single Hf adatom on the Ta(110) surface
functional: r2SCAN+rVV10
nearest-neighbor Ta distance at the lowest-energy site: 2.69 Å
perpendicular height over the clean surface's highest atom, in the most favorable site: 2.01 Å
Bader charge q in the most favorable site: 0.34 e
abs(μ_spin) on the adatom (Hirshfeld, lowest site): 0.00 Bohr magnetons

the reaction TiBr4* + SiH3* → TiBr3* + SiH3Br* on Si-terminated C54-TiSi2(111)
functional: harmonic transition-state theory on optB88-vdW//rev-vdW-DF2
remark: the same calculation in rev-vdW-DF2 missed its lab check on barriers
base-10 logarithm of the per-site forward rate constant in s⁻¹ at 200 °C and unit coverages: 6.8
base-10 logarithm of the per-site forward rate constant in s⁻¹ at 300 °C and unit coverages: 7.7
base-10 logarithm of the per-site forward rate constant in s⁻¹ at 400 °C and unit coverages: 8.4

amorphous InZnO_x (In/Zn = 1/2), In atom (neighbours O at 2.09, 2.13, 2.16, 2.20 and 2.21 Å; nearest metal Zn at 3.14 Å; 2.42 Å from the defect) at an O vacancy (charge +1; the missing O was bonded to 3 In and 2 Zn; nearest metals Zn at 1.8 Å, In at 2.2 Å, In at 2.4 Å, Zn at 2.5 Å and In at 2.7 Å)
functional: r2SCAN
remark: a learned potential made the glass; it may ionize in a larger cell; this form is never the stable one in HSE06
s-orbital spin population in the atom's PAW sphere: 0.003 electrons
n_p↑ − n_p↓ within the atomic PAW sphere: 0.000 electrons
d component of the site-projected spin magnetisation (PAW sphere): 0.002 electrons

gas-phase reaction Ti(NiPr2)4 → TiH(NiPr2)3 + iPrN=CMe2
functional: ωB97M-V//PBE0-D3(BJ)
remark: not checked against measurements
ΔH‡ (298 K), one step: 194.6 kJ/mol
single-step Gibbs free energy barrier at 298 K and 1 bar: 191 kJ/mol
single-step Gibbs free energy barrier at 500 K and 1 bar: 190 kJ/mol
single-step Gibbs free energy barrier at 700 K and 1 bar: 188 kJ/mol

Si(111) surface with its remaining dangling bonds terminated by H, reaction SiH3CH3(g) → SiH3* + CH3* (dissociative adsorption) at two neighbouring top atoms (bare Si and bare Si), lateral cell area of 1.15 nm²
functional: RPBE//r2SCAN+rVV10
remark: not checked against measurements
reactant adsorption energy (negative if bound): 0.03 eV
energy change on going from the separated reactants to the product: -1.93 eV

α-aluminium oxide [R-3c, #167], aluminum vacancy (VAl), μ_tot(q = 0) = 3 μB, μ_tot(q = -1) = 2 μB
functional: DD-r2SCAN
remark: the spin is unsure; such values missed their lab check
emission FWHM at 0 K for hole capture in charge state -1: 0.74 eV

Ga–P bond oxidation in GaCl2(H2O)-PH2 (GaP cluster model) by aqueous Br2, stepwise oxidative pathway, 1 M etchant, 3 added explicit waters
functional: ωB97M-V/C-PCM//B3LYP-D4
remark: this method missed its lab check; the metal has fewer neighbors than in many solids, so may react far more easily than its film; the metal may hold too few waters; ωB97M-V's barriers on metals are below measured ones
ΔG‡(25 °C, largest rise from reactants or any earlier minimum): 32.6 kJ/mol
log10 of the per-bond transition state theory rate in s⁻¹ at 25 °C in 1 M etchant: 7.1

amorphous phase of In-Ga-Zn-O with 1:3:2 cation stoichiometry, In atom (bonded to 5 O; to 6 O without the defect; 2.04 Å from the defect) at an O vacancy (charge 0; the missing O was bonded to 2 In and 1 Ga; nearest metals In at 1.6 Å, Ga at 1.9 Å, In at 2.0 Å, Ga at 3.2 Å and Ga at 3.2 Å)
functional: r2SCAN
remark: not checked against measurements; a learned potential made the glass; with the core hole its sign may differ
initial-state In 1s core-level binding energy shift relative to the In average in the defect-free film: 0.71 eV
defect-induced initial-state shift in the In 1s binding energy of the same atom: 0.51 eV

copper [Fm-3m, #225], interstitial iodine (I_i) diffusion, host Cu pushed off its site and replaced by I in the relaxed initial state
functional: PBEsol on rescaled r2SCAN geometries
remark: not checked against measurements; the small cell strains the interstitial, raising its energy; the small cell strains the saddle, raising its energy
3D migration energy barrier E_m without zero-point correction: 1.05 eV
E_m for 3D diffusion (incl. r2SCAN ZPE): 1.05 eV

single Ru adatom on the Os(0001) surface
functional: r2SCAN+rVV10
remark: functionals disagree on its spin
shortest adatom–Os bond length at the saddle point of the hop with the lowest activation energy: 2.41 Å
adatom height at the transition state of the easiest hop, relative to the clean surface's outermost atom: 1.94 Å
q_Bader(TS), lowest-barrier hop: 0.12 e
magnitude of the adatom's Hirshfeld spin moment at the transition state of the lowest-barrier hop: 2.04 Bohr magnetons

an extra Cu atom in hydrogenated amorphous carbon (a-C:H) with 36% H, charge +1, mean over cells' lowest sites
functional: r2SCAN
remark: this method missed its lab check; the glass is a bond-switching model
nearest-neighbour distance from Cu: 2.02 Å

a-Al2O3 on a-InGa3Zn2O8, Al atom (bonded to 4 O at 1.74 to 1.81 Å; 1.4 Å into the amorphous Al2O3 from the interface) in a stack
functional: PBEsol ΔSCF on HSE06 geometries
remark: atoms' shifts narrowly missed their lab check; one small model of the interface; the frozen core made Al's shifts 12% off in test molecules
aluminum 2p binding energy minus its average over the interior of the amorphous Al2O3 layer: -0.13 eV
Al 2p BE shift due to initial-state effects, relative to the average BE inside the a-Al2O3 layer: -0.09 eV
final-state (relaxation) component of the Al 2p chemical shift referenced to the mean peak position inside the amorphous Al2O3: -0.04 eV